DFT results

* pair of neutral Pd and Ba atoms in vacuum, zero of energy at infinitely separated atoms, lowest electronic state obtained: scalar-relativistic LDA (remark: not checked against measurements) interaction energy (1.4 Å apart) 38.17 eV, interaction energy (1.5 Å apart) 22.57 eV, interaction energy (1.6 Å apart) 12.51 eV, interaction energy (1.8 Å apart) 1.898 eV, interaction energy (2 Å apart) -2.277 eV, interaction energy (2.2 Å apart) -3.709 eV
* an isolated pair of neutral Ba atoms, lowest electronic state found, relative to the separate atoms: scalar-relativistic ωB97M-V (remark: not checked against measurements) interaction energy (2.4 Å apart) 3.851 eV, interaction energy (2.6 Å apart) 2.149 eV, interaction energy (2.8 Å apart) 1.358 eV, interaction energy (3 Å apart) 1.005 eV, interaction energy (3.25 Å apart) 0.843 eV
* pair of neutral Be and C atoms in vacuum, zero of energy at infinitely separated atoms, lowest electronic state obtained: scalar-relativistic r2SCAN (remark: not checked against measurements) interaction energy (1.2 Å apart) 0.929 eV, interaction energy (1.3 Å apart) -0.901 eV, interaction energy (1.4 Å apart) -1.968 eV
* pair of neutral Se and Lu atoms in vacuum, zero of energy at infinitely separated atoms, lowest electronic state obtained: scalar-relativistic r2SCAN (remark: not checked against measurements) interaction energy (1.4 Å apart) 32.21 eV, interaction energy (1.5 Å apart) 20.07 eV, interaction energy (1.6 Å apart) 11.64 eV, interaction energy (1.8 Å apart) 1.733 eV, interaction energy (2 Å apart) -2.815 eV, interaction energy (2.2 Å apart) -4.591 eV
* pair of neutral Cl and Sb atoms in vacuum, zero of energy at infinitely separated atoms, lowest electronic state obtained: scalar-relativistic r2SCAN (remark: not checked against measurements) interaction energy (0.6 Å apart) 932.6 eV, interaction energy (0.7 Å apart) 555.7 eV, interaction energy (0.8 Å apart) 340.8 eV, interaction energy (0.9 Å apart) 218.8 eV, interaction energy (1 Å apart) 145.6 eV, interaction energy (1.1 Å apart) 98.55 eV
* pair of neutral Br and Ag atoms in vacuum, zero of energy at infinitely separated atoms, lowest electronic state obtained: scalar-relativistic LDA (remark: not checked against measurements) interaction energy (1.3 Å apart) 42.50 eV, interaction energy (1.4 Å apart) 25.96 eV, interaction energy (1.5 Å apart) 15.24 eV, interaction energy (1.6 Å apart) 8.231 eV, interaction energy (1.8 Å apart) 0.684 eV, interaction energy (2 Å apart) -2.359 eV
* pair of neutral In and Ta atoms in vacuum, zero of energy at infinitely separated atoms, lowest electronic state obtained: scalar-relativistic r2SCAN (remark: not checked against measurements) interaction energy (0.9 Å apart) 426.4 eV, interaction energy (1 Å apart) 267.3 eV
* pair of neutral Cu and Lu atoms in vacuum, zero of energy at infinitely separated atoms, lowest electronic state obtained: scalar-relativistic PBE0 (remark: not checked against measurements) interaction energy (0.35 Å apart) 7354.1 eV, interaction energy (0.4 Å apart) 4938.1 eV, interaction energy (0.45 Å apart) 3429.0 eV, interaction energy (0.5 Å apart) 2449.3 eV, interaction energy (0.6 Å apart) 1311.6 eV, interaction energy (0.7 Å apart) 711.1 eV
* an isolated pair of neutral Mo and Cd atoms, lowest electronic state found, relative to the separate atoms: scalar-relativistic Hartree-Fock (remark: not checked against measurements) interaction energy (0.8 Å apart) 580.5 eV, interaction energy (0.9 Å apart) 351.8 eV, interaction energy (1 Å apart) 222.1 eV, interaction energy (1.1 Å apart) 145.6 eV, interaction energy (1.2 Å apart) 98.47 eV, interaction energy (1.3 Å apart) 68.20 eV
* pair of neutral Rh and Au atoms in vacuum, zero of energy at infinitely separated atoms, lowest electronic state obtained: scalar-relativistic PBE0 (remark: not checked against measurements) interaction energy (0.9 Å apart) 435.8 eV, interaction energy (1 Å apart) 267.8 eV, interaction energy (1.1 Å apart) 168.7 eV, interaction energy (1.2 Å apart) 108.0 eV, interaction energy (1.3 Å apart) 69.36 eV, interaction energy (1.4 Å apart) 44.33 eV
* pair of neutral Sn and Pt atoms in vacuum, zero of energy at infinitely separated atoms, lowest electronic state obtained: scalar-relativistic MP2 (remark: not checked against measurements) interaction energy (0.9 Å apart) 495.5 eV, interaction energy (1 Å apart) 314.0 eV
* pair of neutral Mg and Y atoms in vacuum, zero of energy at infinitely separated atoms, lowest electronic state obtained: scalar-relativistic r2SCAN (remark: not checked against measurements) interaction energy (3 Å apart) -0.254 eV
* an isolated pair of neutral Al and Os atoms, lowest electronic state found, relative to the separate atoms: scalar-relativistic Hartree-Fock (remark: not checked against measurements) interaction energy (0.6 Å apart) 784.5 eV, interaction energy (0.7 Å apart) 464.0 eV, interaction energy (0.8 Å apart) 288.9 eV
* pair of neutral Sc and As atoms in vacuum, zero of energy at infinitely separated atoms, lowest electronic state obtained: scalar-relativistic LDA (remark: not checked against measurements) interaction energy (0.6 Å apart) 671.1 eV, interaction energy (0.7 Å apart) 404.4 eV, interaction energy (0.8 Å apart) 257.3 eV, interaction energy (0.9 Å apart) 166.0 eV, interaction energy (1 Å apart) 106.6 eV, interaction energy (1.1 Å apart) 68.24 eV
* pair of neutral Si and Ir atoms in vacuum, zero of energy at infinitely separated atoms, lowest electronic state obtained: scalar-relativistic MP2 (remark: not checked against measurements; lacks spin-orbit coupling, which matters here) interaction energy (0.9 Å apart) 190.0 eV, interaction energy (1 Å apart) 117.6 eV, interaction energy (1.1 Å apart) 71.36 eV, interaction energy (1.2 Å apart) 42.65 eV, interaction energy (1.3 Å apart) 24.64 eV, interaction energy (1.4 Å apart) 13.04 eV
* pair of neutral H and Al atoms in vacuum, zero of energy at infinitely separated atoms, lowest electronic state obtained: scalar-relativistic ωB97M-V (remark: not checked against measurements) interaction energy (0.6 Å apart) 32.86 eV, interaction energy (0.7 Å apart) 20.57 eV, interaction energy (0.8 Å apart) 12.22 eV, interaction energy (0.9 Å apart) 6.596 eV, interaction energy (1 Å apart) 2.853 eV, interaction energy (1.1 Å apart) 0.397 eV
* pair of neutral Al and Rb atoms in vacuum, zero of energy at infinitely separated atoms, lowest electronic state obtained: scalar-relativistic LDA (remark: not checked against measurements) interaction energy (1.8 Å apart) 5.955 eV, interaction energy (2 Å apart) 2.998 eV, interaction energy (2.2 Å apart) 1.373 eV, interaction energy (2.4 Å apart) 0.454 eV, interaction energy (2.6 Å apart) -0.043 eV, interaction energy (2.8 Å apart) -0.365 eV
* pair of neutral O and Sb atoms in vacuum, zero of energy at infinitely separated atoms, lowest electronic state obtained: scalar-relativistic r2SCAN (remark: not checked against measurements) interaction energy (0.2 Å apart) 7601.0 eV, interaction energy (0.25 Å apart) 4689.8 eV, interaction energy (0.3 Å apart) 3079.6 eV, interaction energy (0.35 Å apart) 2139.7 eV, interaction energy (0.4 Å apart) 1545.5 eV, interaction energy (0.45 Å apart) 1131.7 eV
* system of two uncharged Bi atoms in free space, zero of energy at infinitely separated atoms, lowest electronic state obtained: scalar-relativistic Hartree-Fock (remark: not checked against measurements) interaction energy (0.45 Å apart) 8779.1 eV, interaction energy (0.5 Å apart) 6197.9 eV, interaction energy (0.6 Å apart) 3368.4 eV, interaction energy (0.7 Å apart) 1965.6 eV, interaction energy (0.8 Å apart) 1195.5 eV, interaction energy (0.9 Å apart) 750.0 eV
* pair of neutral Ge and Ir atoms in vacuum, zero of energy at infinitely separated atoms, lowest electronic state obtained: scalar-relativistic ωB97M-V (remark: not checked against measurements) interaction energy (0.35 Å apart) 8488.8 eV, interaction energy (0.4 Å apart) 5791.5 eV, interaction energy (0.45 Å apart) 4083.1 eV, interaction energy (0.5 Å apart) 2929.9 eV, interaction energy (0.6 Å apart) 1531.2 eV, interaction energy (0.7 Å apart) 844.4 eV
* pair of neutral S and Sc atoms in vacuum, zero of energy at infinitely separated atoms, lowest electronic state obtained: scalar-relativistic Hartree-Fock (remark: not checked against measurements) interaction energy (1 Å apart) 80.19 eV, interaction energy (1.1 Å apart) 52.55 eV, interaction energy (1.2 Å apart) 35.34 eV, interaction energy (1.3 Å apart) 23.91 eV, interaction energy (1.4 Å apart) 15.65 eV, interaction energy (1.5 Å apart) 9.588 eV
* pair of neutral H and Na atoms in vacuum, zero of energy at infinitely separated atoms, lowest electronic state obtained: scalar-relativistic MP2 (remark: not checked against measurements) interaction energy (0.05 Å apart) 2338.4 eV, interaction energy (0.07 Å apart) 1510.4 eV, interaction energy (0.1 Å apart) 919.7 eV, interaction energy (0.125 Å apart) 656.7 eV, interaction energy (0.15 Å apart) 487.8 eV, interaction energy (0.2 Å apart) 289.0 eV
* pair of neutral He and Hf atoms in vacuum, zero of energy at infinitely separated atoms, lowest electronic state obtained: scalar-relativistic ωB97M-V (remark: not checked against measurements; lacks spin-orbit coupling, which matters here) interaction energy (3.25 Å apart) 0.050 eV
* pair of neutral Be and Ca atoms in vacuum, zero of energy at infinitely separated atoms, lowest electronic state obtained: scalar-relativistic r2SCAN (remark: not checked against measurements) interaction energy (1.3 Å apart) 9.043 eV, interaction energy (1.4 Å apart) 6.745 eV, interaction energy (1.5 Å apart) 5.157 eV, interaction energy (1.6 Å apart) 3.983 eV, interaction energy (1.8 Å apart) 2.361 eV, interaction energy (2 Å apart) 1.396 eV